{"formula": "La3Ni4As4", "sg": "Immm", "xc": "r²SCAN", "mean Bader charge (La) [e]": 1.53, "mean Bader charge (Ni) [e]": -0.25, "mean Bader charge (As) [e]": -0.90}
{"formula": "C12H16OSi", "sg": "P2_1", "xc": "r2SCAN+rVV10", "mean Bader charge (H) [e]": 0.04, "mean Bader charge (Si) [e]": 2.92, "mean Bader charge (C) [e]": -0.20, "mean Bader charge (O) [e]": -1.21}
{"formula": "Cs3RhF7", "sg": "P4/mbm", "xc": "r²SCAN", "mean Bader charge (Cs) [e]": 0.93, "mean Bader charge (Rh) [e]": 2.00, "mean Bader charge (F) [e]": -0.68}
{"formula": "Ta4InC2S", "sg": "P-6m2", "xc": "r²SCAN", "mean Bader charge (Ta) [e]": 1.49, "mean Bader charge (In) [e]": -0.54, "mean Bader charge (C) [e]": -2.04, "mean Bader charge (S) [e]": -1.33}
{"formula": "Y2Zn6Ge3", "sg": "P-62m", "xc": "r²SCAN", "mean Bader charge (Y) [e]": 1.65, "mean Bader charge (Zn) [e]": 0.01, "mean Bader charge (Ge) [e]": -1.13}
{"formula": "Sc9Ga3O2", "sg": "P-3m1", "xc": "r²SCAN", "mean Bader charge (Sc) [e]": 1.22, "mean Bader charge (Ga) [e]": -2.38, "mean Bader charge (O) [e]": -1.61}
{"formula": "TlZrTaO6", "sg": "P4_2nm", "xc": "r²SCAN", "mean Bader charge (Tl) [e]": 1.72, "mean Bader charge (Zr) [e]": 2.72, "mean Bader charge (Ta) [e]": 3.06, "mean Bader charge (O) [e]": -1.25}
{"formula": "CoAu2(CN)8·8H2O", "sg": "P-1", "xc": "r2SCAN+rVV10", "mean Bader charge (Co) [e]": 1.49, "mean Bader charge (Au) [e]": 0.87, "mean Bader charge (C) [e]": 0.92, "mean Bader charge (O) [e]": -1.26, "mean Bader charge (N) [e]": -1.35, "mean Bader charge (H) [e]": 0.64}
{"formula": "RaSrP6", "sg": "Cm", "xc": "r²SCAN", "mean Bader charge (Ra) [e]": 1.40, "mean Bader charge (Sr) [e]": 1.49, "mean Bader charge (P) [e]": -0.48}
{"formula": "Ca2Au3Ga4Sb", "sg": "P-4m2", "xc": "r²SCAN", "mean Bader charge (Ca) [e]": 1.45, "mean Bader charge (Au) [e]": -1.21, "mean Bader charge (Ga) [e]": 0.24, "mean Bader charge (Sb) [e]": -0.23}
{"formula": "Au3InSn2", "sg": "I4/mmm", "xc": "r²SCAN", "mean Bader charge (Au) [e]": -0.78, "mean Bader charge (In) [e]": 0.77, "mean Bader charge (Sn) [e]": 0.78}
{"formula": "PrIr2B2", "sg": "Fddd", "xc": "r²SCAN", "mean Bader charge (Pr) [e]": 1.70, "mean Bader charge (Ir) [e]": -0.89, "mean Bader charge (B) [e]": 0.04}
{"formula": "La3AmZr4O14", "sg": "R-3m", "xc": "r²SCAN", "mean Bader charge (La) [e]": 2.17, "mean Bader charge (Am) [e]": 2.11, "mean Bader charge (Zr) [e]": 2.68, "mean Bader charge (O) [e]": -1.38}
{"formula": "LaFe2C2", "sg": "Fddd", "xc": "r²SCAN", "mean Bader charge (La) [e]": 1.48, "mean Bader charge (Fe) [e]": 0.56, "mean Bader charge (C) [e]": -1.30}
{"formula": "ordered Ba0.5Sr0.5Sn3", "sg": "R-3m", "xc": "r²SCAN", "mean Bader charge (Ba) [e]": 1.19, "mean Bader charge (Sr) [e]": 1.35, "mean Bader charge (Sn) [e]": -0.42}
{"formula": "Y3RhSi3", "sg": "Pnma", "xc": "r²SCAN", "mean Bader charge (Y) [e]": 1.57, "mean Bader charge (Rh) [e]": -1.28, "mean Bader charge (Si) [e]": -1.14}
{"formula": "ordered MgW0.5Mo0.5O3", "sg": "P1", "xc": "r2SCAN+U", "mean Bader charge (Mg) [e]": 1.76, "mean Bader charge (W) [e]": 2.87, "mean Bader charge (Mo) [e]": 1.98, "mean Bader charge (O) [e]": -1.39}
{"formula": "RaSrCaSeO6", "sg": "F-43m", "xc": "r²SCAN", "mean Bader charge (Ra) [e]": 1.61, "mean Bader charge (Sr) [e]": 1.65, "mean Bader charge (Ca) [e]": 1.57, "mean Bader charge (Se) [e]": 2.89, "mean Bader charge (O) [e]": -1.29}
{"formula": "LaAsS3", "sg": "Pna2_1", "xc": "r²SCAN", "mean Bader charge (La) [e]": 1.98, "mean Bader charge (As) [e]": 0.89, "mean Bader charge (S) [e]": -0.96}
{"formula": "FrHS2O7", "sg": "P-1", "xc": "r²SCAN", "mean Bader charge (Fr) [e]": 0.96, "mean Bader charge (H) [e]": 0.68, "mean Bader charge (S) [e]": 3.96, "mean Bader charge (O) [e]": -1.37}
{"formula": "Fe2Si", "sg": "P-3m1", "xc": "r²SCAN", "mean Bader charge (Fe) [e]": -0.12, "mean Bader charge (Si) [e]": 0.24}
{"formula": "CuAu3F9", "sg": "C222_1", "xc": "r²SCAN", "mean Bader charge (Cu) [e]": 1.49, "mean Bader charge (Au) [e]": 1.28, "mean Bader charge (F) [e]": -0.59}
{"formula": "Y2Zr3Si4", "sg": "P2_1/c", "xc": "r²SCAN", "mean Bader charge (Y) [e]": 1.58, "mean Bader charge (Zr) [e]": 1.24, "mean Bader charge (Si) [e]": -1.72}
{"formula": "NaClO2", "sg": "C2/c", "xc": "r²SCAN", "mean Bader charge (Na) [e]": 0.89, "mean Bader charge (Cl) [e]": 0.96, "mean Bader charge (O) [e]": -0.92}